Computed values

amorphous InGaZnO4 (cooled at 3 K/ps), O atom (bonded to 3 Ga and 1 Zn; to 3 Ga without the defect; 3.98 Å from the defect) at interstitial H (charge -1; as a hydroxyl; nearest metals Ga at 2.4 Å, In at 2.5 Å, Zn at 2.6 Å, In at 2.6 Å and Ga at 3.5 Å) / LAK on r²SCAN geometries (remark: such values missed their lab check; a learned potential made the glass; metals trap two of the electrons, and in HSE06 such forms are almost never as stable as charge +1; includes a lasting rearrangement of the glass) / NQCC C_Q for ¹⁷O: 2.71 MHz
non-crystalline In–Ga–Zn oxide with [In]:[Ga]:[Zn] = 1:3:2, O atom (bonded to 2 Ga and 1 Zn; 3.01 Å from the defect) at an O vacancy holding one H (charge -1; as H on metal; the missing O was bonded to 1 In, 1 Ga and 1 Zn; nearest metals Zn at 1.8 Å, In at 2.3 Å, Ga at 2.8 Å, Zn at 3.2 Å and Ga at 3.5 Å) / HSE06 on r²SCAN geometries (remark: such values missed their lab check; a learned potential made the glass; metals trap two of the electrons, and in HSE06 such forms are almost never as stable as charge +1; includes a lasting rearrangement of the glass) / NQCC C_Q for ¹⁷O: 5.74 MHz